Simulation summary

* CaCu4In (F-43m): GGA-PBEsol formation energy -0.18 eV per atom
* Pt3Ag2 (R-3m, #166): r2SCAN+rVV10 formation energy -0.04 eV per atom
* Ba8Nb7O24 (P-3m1, #164): r2SCAN meta-GGA formation energy -3.18 eV per atom
* Pd2Ge (I4/mmm): r2SCAN meta-GGA formation energy -0.44 eV per atom
* HfZr3N2 (P-3m1, #164): r2SCAN meta-GGA formation energy -1.35 eV per atom
* Cu2CdSnS4 (Pmn2_1, #31): r2SCAN+rVV10 formation energy -0.52 eV per atom
* CaTb2S4 (I-42d): r2SCAN meta-GGA formation energy -2.40 eV per atom
* ZrNbNi6 (P-6m2, #187): revTPSS formation energy -0.37 eV per atom
* Zn4B6O13 (I-43m, #217): r2SCAN+rVV10 formation energy -2.35 eV per atom
* Nd5Pb2Sn2 (Cmce, #64): r2SCAN meta-GGA formation energy -0.85 eV per atom
* Sr12Al14O33 (I-4, #82): HSE06 hybrid DFT formation energy -3.11 eV per atom
* Ni3Pd4 (C2/m, #12): r2SCAN meta-GGA formation energy 0.03 eV per atom
* NaVO2(SeO4)·H2O (P21/c): HSE06 hybrid DFT formation energy -1.41 eV per atom
* Ca3Al2O6 (R-3m, #166): HSE06 hybrid DFT formation energy -3.02 eV per atom; vs expt.: Ca3Al2O6 (Pa-3): formation enthalpy = -3.3805 eV/atom (298.15 K)
* SrYAgS3 (Cmcm, #63): r2SCAN+rVV10 formation energy -1.87 eV per atom
* Sc3Cu4Si4 (Immm, #71): r2SCAN meta-GGA formation energy -0.65 eV per atom